Simulation summary

Formula & Space group & Functional & Result \\
\hline
Cs2CrRhS4 & C2/c & r²SCAN+rVV10 & volume per atom 27.6 Å³/atom \\
pyrochlore-type Am2Zr2O7 & - & r2SCAN & Am 6d orbital occupancy per atom 1.1; americium 6d band centre (filled states only, valence band top at zero) -4.75 eV; Am 5f orbital occupancy per atom 6.3; americium 5f band centre (filled states only, valence band top at zero) -0.92 eV; Zr 4d orbital occupancy per atom 1.7; zirconium 4d band centre (filled states only, valence band top at zero) -5.08 eV \\
Ti3NiIr2Al3 & P-62m & r2SCAN & formation enthalpy -0.85 eV per atom \\
MgZnTe2 & P3m1 & r²SCAN+rVV10 & bulk modulus 44 GPa \\